scission of surface-bound CH2C into surface-bound CH2 and a carbon adatom on the Al/Ru termination of RuAl(110); r2SCAN+rVV10//rev-vdW-DF2 (remark: not checked against measurements; the slab's lower magnetic state isn't used); reaction energy at infinite separation of the adsorbed species 0.03 eV
reaction HF* → F* + H* on Al/Cu-terminated θ-CuAl2(101); rev-vdW-DF2 (remark: not checked against measurements); reaction energy at infinite separation of the adsorbed species -1.54 eV
the reaction Ru(C2H5)Cp(CO)2* → Ru(C2H5)(CO)2* + (Cp)* on Ru(10-11); r2SCAN+rVV10//rev-vdW-DF2 (remark: this method puts whole depositions too far uphill); reaction energy at infinite separation of the adsorbed species -1.71 eV
acac(ads) + CH3OH(ads) → Hacac(ads) + CH3O(ads) on Ir(100), Hacac: acetylacetone (enol), acac: acetylacetonate; optB88-vdW//rev-vdW-DF2 (remark: not checked against measurements); reaction energy at infinite separation of the adsorbed species -0.33 eV